Computed values

Formula; Symmetry; System; Theory; Remark; Result
CaAu2In2; I4/mmm; (100) surface, 6.5 Å film; r²SCAN+D3(BJ)-ATM; -; surface energy 0.88 J/m^2
CdZn3S2Se2; Cm; Cu substituting for Cd, 1 in 4; HSE; doubtful: a missing or small moment may come from starting with too little spin, or none; substitutional energy 1.95 eV
RaSb2O6; P-31m, no. 162; -; r²SCAN; -; conduction-band effective mass 0.39 m₀
ScCu5Ga6Si; P1, no. 1; dopants on mutually distant sites; r²SCAN; -; electronic DOS in a window of about ±0.4 eV centered on the Fermi energy 0.251 states/eV per atom
Hf2Si; I4/mcm, no. 140; hafnium-site iron, sublattice concentration 1/16; r²SCAN; -; substitutional energy 2.23 eV
Y9Al3N2; P-3m1, no. 164; neutral aluminum-on-nitrogen antisite, 28 atoms/cell; r²SCAN; -; electronic DOS in a window of about ±0.4 eV centered on the Fermi energy 0.650 states/eV per atom
ScInS3; -; scandium-site yttrium in a sheet, sublattice concentration 1/4; HSE12s; -; "computed largest energy gap near the Fermi level 3.220 eV; computed HOMO-LUMO energy gap ΔE_HL 3.220 eV"
HgPb2Br4; C2/m, no. 12; neutral bromine-on-mercury antisite, 35-atom supercell, elemental reference states; r²SCAN; -; energy of formation 0.20 eV
CaIrNiP2; I-4m2, no. 119; phosphorus-site arsenic, sublattice concentration 1/10; DFT-LDA; doubtful: it includes the strain energy of another functional's geometry; substitutional energy 0.89 eV
GeBi2Te4; R-3m, no. 166; germanium-site molybdenum, sublattice concentration 1/4; rVV10; doubtful: the moment doesn't fit the electron count, so bands are partly filled on this k-mesh; "total spin moment per cell 3.646 Bohr magnetons; maximum local spin moment 2.450 Bohr magnetons"
B2 ScPd; -; palladium-site silver, doped with 3.12% silver; r²SCAN; -; "lattice parameter a 3.297 Å; average bond length at the dopant site (8 nearest neighbors) 2.894 Å; change in cell volume per atom 0.436 %"
Bi2Se3; R-3c; (0001) surface, 13.0 Å film; HSEsol; -; conduction band minimum below the vacuum level 3.85 eV